DFT results

Fr₄TlF₅ (space group I4, no. 79), neutral francium-on-thallium antisite defect (Fr_Tl), periodic cell with 40 atoms | DD-PBE0 | theoretical largest gap near EF: 7.491 eV | theoretical occupied-unoccupied gap: 7.491 eV
Pd₅Sn (space group Cmmm, no. 65), (010) facet, thickness t = 11.4 Å | rev-vdW-DF2 (remark: doubtful: it includes the strain energy of another functional's geometry) | surface energy σ: 1.8 J/m2
W₅Mo₇ (space group C2/m, no. 12), (100) facet, thickness t = 6.7 Å | r²SCAN+SOC (remark: doubtful) | average DOS within approximately ±0.2 eV of the Fermi level: 0.768 states/eV per atom
beta-Al₂TiO₅, ruthenium substituting for aluminum (Ru_Al), site fraction 1/12 | r²SCAN+rVV10 | ΔE_sub: 6.9 eV
ZrPdAg (space group I4mm, no. 107), (100) facet, thickness t = 8.7 Å | hybrid DFT (HSE06) | theoretical band gap: 0.0 eV
UWC₂ (space group Pnma, no. 62), (001) facet, thickness t = 11.0 Å | DFT (r2SCAN) | workfunction: 4.9 eV
InGaAl4SbAs5 (space group Cm) | hybrid DFT (HSE06) | mixing enthalpy with respect to Cm InGaAl₄Sb₆ and Cm InGaAl₄As₆: 29.13 meV per atom
Ti4CoZn3 (space group P4/mmm), (110) surface, 10.7 Å film | HSEsol | net magnetic moment μ: 0.4 μB per atom
BaMn₂PAs (space group I4mm, no. 107), (100) facet, thickness t = 5.7 Å | MACE-MPA-0 (machine-learned potential) | surface energy σ: 1.1 J/m2
Cd₅Zn₂STe₆ (space group P1, no. 1), bismuth substituting for tellurium (Bi_Te) (site 6 of 6), site fraction 1/12 | DD-RSH-CAM (remark: doubtful) | M_tot per cell: 1 μB
SrAuSbSe₃ (space group P2₁/m, no. 11), (010) facet, thickness t = 8.0 Å | hybrid DFT (HSE06) | E_vac − E_VBM: 5.3 eV
Fr₃OI (space group P6₃/mmc, no. 194) | TM | electron effective mass m*: 0.27 m₀
Ti₂InN (space group P6₃/mmc, no. 194), sodium substituting for indium (Na_In), site fraction 1/8 | r²SCAN+D3(BJ) | ΔE_sub: 1.7 eV
SrAu₂Cu (space group R3̄m, no. 166) | SevenNet-l3i5 (machine-learned potential) | G_VRH: 20.92 GPa | Young's modulus (Voigt–Reuss–Hill average): 56.37 GPa | single-crystal elastic constant C11: 103.6 GPa | single-crystal elastic constant C12: 53.87 GPa | single-crystal elastic constant C13: 43.09 GPa | single-crystal elastic constant C33: 76.44 GPa
Ga₃BiSb₂Se₆Te₃ (space group P31m, no. 157) | r²SCAN+D3(BJ) | density ρ: 6.405 g cm⁻³ | mean nearest-neighbour distance: 2.748 Å | lattice parameter a: 6.825 Å | cell parameter along the c axis: 9.758 Å | Sb–neighbour distance averaged over the 6 closest atoms: 2.962 Å | Bi–neighbour distance averaged over the 6 closest atoms: 2.996 Å